Compound; Case; Functional; Remark; Molecular adsorption energy (negative if bound) [eV]
clean Ru(0001); "RuO4 adsorbed on a full inhibitor layer of CF3COOH (bound by CF3COOH → C2O2F3* + ½ H2; 6.3 per nm²), less one molecule per cell,, in-plane cell area 1.57 nm²"; optB88-vdW//r²SCAN+rVV10; "not checked against measurements; it binds more strongly between the inhibitors"; -0.31
amorphous Al2O3 with 7.2 OH per nm²; "MoO2Br2 adsorbed on a full inhibitor layer of acetylacetone (enol) (bound by Hacac + OH* → C5H7O2* + H2O; 3.6 per nm²), less one molecule per cell,, 1.11 nm² cell"; rev-vdW-DF2//r²SCAN+rVV10; "not checked against measurements; one patch of a glass that a learned potential made; the slab has a lower form"; -0.80
clean W(110); dicarbonyl(cyclopentadienyl)(ethyl)ruthenium adsorbed, in-plane cell area 1.13 nm²; optB88-vdW//r²SCAN+rVV10; not checked against measurements; -3.64
a-SiO2 slab with 4.1 surface OH per nm²; bis(2,4-dimethylpentadienyl)ruthenium adsorbed, in-plane cell area 1.45 nm²; optB88-vdW//r²SCAN+rVV10; "not checked against measurements; one patch of a glass that a learned potential made; the slab has a lower form"; -1.51
a-HfO2 slab with 6.7 surface OH per nm²; bis(cyclopentadienyl)ruthenium adsorbed, in-plane cell area 1.19 nm²; r²SCAN+rVV10; "not checked against measurements; one patch of a glass that a learned potential made"; -1.08
amorphous Si3N4, surface groups: 4.3 NH2/nm² + 4.3 NH/nm²; "HfI4 adsorbed on a full inhibitor layer of acetylacetone (enol) (bound by Hacac + NH2* → C5H7O2* + NH3; 3.4 per nm²), in-plane cell area 1.16 nm²"; optB88-vdW//r²SCAN+rVV10; "not checked against measurements; one patch of a glass that a learned potential made; the slab has a lower form"; -1.57
clean Cu(100); H2 adsorbed, in-plane cell area 1.01 nm²; optB88-vdW//r²SCAN+rVV10; not checked against measurements; 0.08
pristine TiN(100); "dicarbonyl(methylcyclopentadienyl)(nitrosyl)molybdenum adsorbed on a full inhibitor layer of acetylacetone (enol) (bound by Hacac → C5H7O2* + ½ H2; 3.4 per nm²), less one molecule per cell,, in-plane cell area 1.78 nm²"; r²SCAN+rVV10; "not checked against measurements; it binds more strongly between the inhibitors"; -0.59